DFT results

At the DFT-r2SCAN level, perovskite-type DyRh3B shows a mean Bader charge (Dy) of 1.65 e, a mean Bader charge (Rh) of -0.53 e and a mean Bader charge (B) of -0.06 e.
According to r²SCAN+U, TlMnZrF7 [No. 63] has a mean Bader charge (Tl) of 0.92 e, a mean Bader charge (Mn) of 1.69 e, a mean Bader charge (Zr) of 2.88 e and a mean Bader charge (F) of -0.78 e.
According to DFT-r2SCAN, Mn2NiRh5B2 [P4/mbm] has a mean Bader charge (Mn) of 0.97 e, a mean Bader charge (Ni) of 0.14 e, a mean Bader charge (Rh) of -0.44 e and a mean Bader charge (B) of 0.05 e.
According to r²SCAN+rVV10, Cs3BAs2 [No. 15] has a mean Bader charge (Cs) of 0.74 e, a mean Bader charge (B) of -0.27 e and a mean Bader charge (As) of -0.97 e.
According to DFT-r2SCAN, MgPd6Cu [P4/mmm] has a mean Bader charge (Mg) of 1.62 e, a mean Bader charge (Pd) of -0.32 e and a mean Bader charge (Cu) of 0.32 e.
According to DFT-r2SCAN, Ba2CaWN4 [No. 61] has a mean Bader charge (Ba) of 1.43 e, a mean Bader charge (Ca) of 1.50 e, a mean Bader charge (W) of 2.26 e and a mean Bader charge (N) of -1.65 e.
According to DFT-r2SCAN, Ti5Ga2Sb2 [Cmce] has a mean Bader charge (Ti) of 1.19 e, a mean Bader charge (Ga) of -1.50 e and a mean Bader charge (Sb) of -1.47 e.
At the r²SCAN+rVV10 level, Rb2PtAs2S6 [No. 147] shows a mean Bader charge (Rb) of 0.82 e, a mean Bader charge (Pt) of 0.58 e, a mean Bader charge (As) of 0.82 e and a mean Bader charge (S) of -0.64 e.
At the DFT-r2SCAN level, Cu2InAl3 [No. 115] shows a mean Bader charge (Cu) of -2.12 e, a mean Bader charge (In) of 0.06 e and a mean Bader charge (Al) of 1.40 e.
At the DFT-r2SCAN level, LaInO3 [No. 74] shows a mean Bader charge (La) of 2.14 e, a mean Bader charge (In) of 1.95 e and a mean Bader charge (O) of -1.36 e.
At the DFT-r2SCAN level, Sc3NbNi8 [No. 160] shows a mean Bader charge (Sc) of 1.51 e, a mean Bader charge (Nb) of 0.95 e and a mean Bader charge (Ni) of -0.68 e.
At the DFT-r2SCAN level, Ca3Ag2 [No. 127] shows a mean Bader charge (Ca) of 1.17 e and a mean Bader charge (Ag) of -1.75 e.
According to r²SCAN+rVV10, Tl2SnCl2F2 [No. 139] has a mean Bader charge (Tl) of 0.77 e, a mean Bader charge (Sn) of 1.57 e, a mean Bader charge (Cl) of -0.72 e and a mean Bader charge (F) of -0.84 e.
At the DFT-r2SCAN level, Ti3Mo2Ga [No. 65] shows a mean Bader charge (Ti) of 1.13 e, a mean Bader charge (Mo) of -1.13 e and a mean Bader charge (Ga) of -1.12 e.
According to DFT-r2SCAN, LaAu12Al6 [No. 166] has a mean Bader charge (La) of 1.74 e, a mean Bader charge (Au) of -1.09 e and a mean Bader charge (Al) of 1.88 e.
At the DFT-r2SCAN level, Cm3P2S [No. 71] shows a mean Bader charge (Cm) of 1.60 e, a mean Bader charge (P) of -1.70 e and a mean Bader charge (S) of -1.40 e.
According to r²SCAN+rVV10, Ba2RhCu [No. 160] has a mean Bader charge (Ba) of 0.81 e, a mean Bader charge (Rh) of -1.16 e and a mean Bader charge (Cu) of -0.45 e.
According to DFT-r2SCAN, CeGdCu2O2Se2 [P4mm] has a mean Bader charge (Ce) of 2.00 e, a mean Bader charge (Gd) of 2.07 e, a mean Bader charge (Cu) of 0.35 e, a mean Bader charge (O) of -1.34 e and a mean Bader charge (Se) of -1.04 e.
At the r²SCAN+U level, KNpO2(NO3)3 [C2/c] shows a mean Bader charge (K) of 0.92 e, a mean Bader charge (Np) of 2.90 e, a mean Bader charge (N) of 0.89 e and a mean Bader charge (O) of -0.59 e.
At the DFT-r2SCAN level, MgHf3Ir4 [R-3m] shows a mean Bader charge (Mg) of 1.62 e, a mean Bader charge (Hf) of 1.83 e and a mean Bader charge (Ir) of -1.78 e.
At the DFT-r2SCAN level, Y5Ru4Ag [No. 123] shows a mean Bader charge (Y) of 1.51 e, a mean Bader charge (Ru) of -1.61 e and a mean Bader charge (Ag) of -1.11 e.
According to r²SCAN+rVV10, C16H30NiO6 [No. 2] has a mean Bader charge (Ni) of 1.39 e, a mean Bader charge (H) of 0.06 e, a mean Bader charge (C) of 0.25 e and a mean Bader charge (O) of -1.21 e.
At the DFT-r2SCAN level, Hf6AlP2 [No. 189] shows a mean Bader charge (Hf) of 0.89 e, a mean Bader charge (Al) of -1.33 e and a mean Bader charge (P) of -2.00 e.
According to DFT-r2SCAN, Rb3Dy2HoO6 [C2/m] has a mean Bader charge (Rb) of 0.81 e, a mean Bader charge (Dy) of 2.12 e, a mean Bader charge (Ho) of 2.13 e and a mean Bader charge (O) of -1.46 e.